Calculated properties

DFT (r2SCAN) run on AlAuS₂ in P6₃/mmc, No. 194 finished: elastic constant (C11) = 122 GPa, elastic constant (C12) = 39.9 GPa, elastic constant (C13) = 51.5 GPa, elastic constant (C33) = 349 GPa, elastic constant (C44) = 13.4 GPa
DFT (r2SCAN) run on Zn₂Au₂Y₂LaSi₄ in Immm, No. 71 finished: colour CIELAB (L*) = 75, colour CIELAB (a*) = 1, colour CIELAB (b*) = 0.00, colour CIELAB (C*) = 1